First-principles data

[HSE06 hybrid DFT] BaSnS3 [Pnma], (001) surface, 21.8 Å film: calculated energy band gap = 1.83 eV